Formula; Case; Functional; Remark; ¹¹⁵In quadrupolar coupling constant C_Q [MHz]; EFG asymmetry parameter η
low-density a-InGaZnO4 (ρ = 4.75 g/cm³); "In atom (with a share of the trapped electrons; neighbours O at 2.13 and 2.19 Å; nearest metal Zn at 3.25 Å; 3.08 Å from the defect) at an O vacancy holding one H (charge -1; as H on metal; the missing O was bonded to 2 In and 1 Ga; nearest metals Ga at 1.9 Å, In at 2.0 Å, In at 3.1 Å, Zn at 3.1 Å and In at 3.8 Å)"; LAK on r2SCAN geometries; "such values missed their lab check, which had only other elements; a learned potential made the glass; it may ionize in a larger cell; metals trap two of the electrons, and in HSE06 such forms are almost never as stable as charge +1"; 437; 0.65